Computed values

Within HSE06, a CoCr2Se4(20-1) slab (space group C2/m) (Se termination above Cr, from the bulk band edges) is found to have an E_vac − E_CBM of 4.37 eV. a Ba3S4I2(110) slab (space group C2/c) (I termination above S, from the bulk band edges) was studied in HSE06, where its E_vac − E_CBM equals 2.68 eV.